When ordered Hg0.25Zn0.75S0.5Se0.5 (space group Cm) (+1.5% uniaxial strain along [100]) is calculated with HSE06@PBE, the calculated smallest direct gap is 1.331 eV.

We ran PBE+D3 on Cd3ZnSSe3 (space group Cm) and found that its calculated smallest direct gap is 0.674 eV.